DFT results

monoclinic HfO2 in P21/c, Te on O's site, on the O site with 3 Hf neighbours at a mean 2.08 Å, net spin 0 μB at charge +2 and 1 μB at charge +1 / HSE06 (remark: it has rearranged away from the named sites; one charge is never the lowest (negative U); the host also self-traps holes; such barriers missed their lab check, and real ones can be far lower) / classical hole trapping barrier from configuration-coordinate potential energy curves, defect charge +1 before capture 0.60 eV / nonradiative hole capture barrier in the Marcus approximation, charge state +1 before capture 0.31 eV
diamond cubic Si in Fd-3m, interstitial Re, net spin 1 μB at charge 0 and 2 μB at charge -1 / HISS (remark: the spin is unsure; such barriers missed their lab check, and real ones can be far lower) / ΔE<sub>b</sub> for electron capture, q = 0 (classical, from potential energy curves along the configuration coordinate) 0.01 eV / Marcus electron-capture barrier, q = 0 0.01 eV
beta-Si<sub>3</sub>N<sub>4</sub>, silicon monovacancy, μ<sub>tot</sub>(q = -3) = 1 μB, μ<sub>tot</sub>(q = -4) = 0 μB / DD-r²SCAN (remark: an unsure charge correction; such barriers missed their lab check, and real ones can be far lower) / ΔE<sub>b</sub> for electron capture, q = -3 (classical, from potential energy curves along the configuration coordinate) 1.05 eV / Marcus electron-capture barrier, q = -3 1.22 eV
zircon-type HfSiO<sub>4</sub>, hydrogen interstitial, μ<sub>tot</sub>(q = +1) = 0 μB, μ<sub>tot</sub>(q = 0) = 1 μB / HSE06 (remark: one charge is never the lowest (negative U); the carrier changes its orbital on the way; one vibration describes it poorly; such barriers missed their lab check, and real ones can be far lower) / classical hole trapping barrier from configuration-coordinate potential energy curves, defect charge 0 before capture 0.52 eV